Within r2SCAN, Hf2NbPd in P4/mmm is found to have a quadrupole coupling size (Nb) of 77.3 MHz, a highest NQR line (Nb) of 12.9 MHz, a field gradient Vzz (Pd) of -10.1 ×10²¹ V/m², a field gradient's asymmetry (Pd) of 0.00, a quadrupole coupling size (Pd) of 162 MHz and a highest NQR line (Pd) of 48.5 MHz.